1. LiPt2InF8 (space group I422): MACE-MPA-0 (machine-learned potential) (remark: without LO-TO splitting) ω_max(Γ) 459 cm⁻¹
2. MgZnO2 (space group P3m1), sheared by +4.5% between the [1-100] and [11-20] axes: MACE-MPA-0 (machine-learned potential) lowest zone-centre optic mode frequency (negative when imaginary) 125.6 cm⁻¹
3. Fe4Co3Ni (space group Im-3m), under uniaxial strain of -2% in the [111] direction: PET-OMat-S (machine-learned potential) strain energy 4.362 meV atom⁻¹, uniaxial stress (tension positive) -6.263 GPa
4. SnTiO2S (space group P4/mmm): r2SCAN+rVV10 near-Fermi-level density of states (DOS, window half-width ≈ 0.2 eV) 0.072 states/eV per atom
5. CoNi2Cu4 (space group Imm2), under uniaxial strain of +0.75% in the [010] direction: EAM (force field) cell volume per atom 11 Å³/atom
6. TiTaAlC (space group P-3m1), P-3m1 chemical order, 0% hetero-pairs: DFT-PBEsol near-Fermi-level density of states (DOS, window half-width ≈ 0.4 eV) 0.318 states/eV per atom
7. Mg2CdZnSe4 (space group Pm), under uniaxial strain of +1% in the [100] direction: revPBE strain energy 0.561 meV atom⁻¹, uniaxial stress (tension positive) 0.654 GPa
8. CuAu2Sb2 (space group I4/mmm): DFT-PBE E_form 0.3 eV/atom
9. Fe (space group Fm-3m): MACE-MPA-0 (machine-learned potential) modulus of rigidity (Hill average) 75.61 GPa, Young's modulus (Voigt–Reuss–Hill average) 162.4 GPa, elastic tensor component C11 113.8 GPa, elastic tensor component C12 38.33 GPa, elastic tensor component C44 120.0 GPa, νH 0.074 [measured: Fe (Im-3m): Poisson's ratio 0.293 (293 K); Fe (bcc, Im-3m): shear modulus 81.6 GPa, Young's modulus 200 GPa (298 K)]
10. CoCuAl (space group F-43m): SevenNet-l3i5 (machine-learned potential) E_form 0.1 eV/atom
11. Sr2Pt5Cd5 (space group P-6m2): PW91 E_form -0.5 eV/atom
12. MgCdZn2O4 (space group P3m1): MACE-MPA-0 (machine-learned potential) lowest zone-centre optic mode frequency (negative when imaginary) 26.87 cm⁻¹
13. BiRuTi2O6 (space group R3): DFT-PBE near-Fermi-level density of states (DOS, window half-width ≈ 0.2 eV) 0.362 states/eV per atom
14. Rb4TiPtBr12 (space group P-3m1): DFT-PBE electron band mass 0.98 m0
15. Ba2TiSnO6 (space group P4/mmm), -2.4% biaxial strain parallel to (100): DFT-PBE (remark: doubtful) hole effective mass (harmonic mean over directions) 1.144 m0
16. Ta2AsP (space group Imm2): DFT-PBE cell parameter a 3.380 angstrom, b 3.420 angstrom, unit-cell parameter c 11.60 angstrom, density 11.59 g/cm³, ⟨dNN⟩ 2.560 angstrom, minimum first-shell distance around P 2.530 angstrom
17. InScAlN3 (space group P21): DFT-PBE calculated smallest direct gap 2.641 eV
18. willemite-II Si3N4 (space group I-43d), -1% biaxial strain in the (111) plane: SevenNet-0 (machine-learned potential) strain energy 3.648 meV atom⁻¹, average in-plane normal stress (+ tensile, − compressive) -6.079 GPa
19. In2GaP2As (space group Imm2): PET-OMAD-S+D3(BJ) (machine-learned potential) cell volume per atom 24 Å³/atom
20. KPbCl3 (space group Pm-3m): SevenNet-l3i5 (machine-learned potential) compression modulus 21 GPa
21. SnMgO2 (space group Imma): rev-vdW-DF2 cell volume per atom 17 Å³/atom
22. K2Li3GaO4 (space group P21/c), -1.6% biaxial strain parallel to (001): DFT-PBE cell parameter a 5.503 angstrom, b 8.766 angstrom, unit-cell parameter c 11.11 angstrom, density 3.083 g/cm³, ⟨dNN⟩ 2.070 angstrom, minimum first-shell distance around K 2.722 angstrom
23. Mg3ZnO4 (space group Pm-3m): DFT-r2SCAN (remark: doubtful: it includes the strain energy of another functional's geometry) E_form -2.7 eV/atom
24. ZrV2SSe5 (space group P3m1): PBE+D3(BJ) cell parameter a 3.473 angstrom, unit-cell parameter c 17.40 angstrom, density 5.663 g/cm³, ⟨dNN⟩ 2.525 angstrom, minimum first-shell distance around Se 2.506 angstrom, maximum distance from Se to its first-shell neighbors 2.653 angstrom
25. HfTi7N8 (space group P2/m), -0.5% biaxial strain parallel to (100): DFT (LDA) cell volume per atom 9 Å³/atom
26. CuFe7C2 (space group P4/mmm): DFT (LDA) calculated bandgap 0.0 eV
27. SnPbTi2O6 (space group P4mm): DFT-PBE compression modulus 62 GPa
28. AlNbO4 (space group P21/c), at 9 GPa: DFT-PBEsol cell parameter a 4.761 angstrom, b 4.811 angstrom, unit-cell parameter c 4.772 angstrom, density 5.591 g/cm³, ⟨dNN⟩ 1.890 angstrom, minimum first-shell distance around O 1.842 angstrom
29. TiMo (space group Pm-3m): DFT-PBEsol compression modulus 187 GPa
30. Tl2CO3 (space group P63/mcm): DFT-r2SCAN cell parameter a 5.701 angstrom, unit-cell parameter c 7.099 angstrom, density 7.793 g/cm³, ⟨dNN⟩ 1.824 angstrom [measured: Tl2CO3 (monoclinic, C2/m): density 7.11 g/cm³ (298 K)]
31. Pb4Sn2Ta2O13 (space group Imm2): DFT-PBE cell volume per atom 15 Å³/atom
32. GeSc2TiO6 (space group R3): DFT-PBEsol (remark: doubtful) hole effective mass (harmonic mean over directions) 5.358 m0